First-principles data

Within PBEsol+D3, the rhombohedral KLi2AsBr6(11-20) surface in No. 148 (10.0 Å thick film) is found to have an E_vac − E_CBM of 4.14 eV. A sheet of MnTa2F12 in P-1 (2 layers) was studied in HSEsol, where its E_vac − E_CBM equals 3.69 eV. Within MS1, a (10-10) slab of trigonal KBiS2 (potassium bismuth sulfide) in No. 164 (10.5 Å thick film) is found to have an E_vac − E_CBM of 3.23 eV. Within MS0, the monoclinic RbAuSeS2(001) surface in No. 15 (13.7 Å thick film) is found to have an E_vac − E_CBM of 2.99 eV.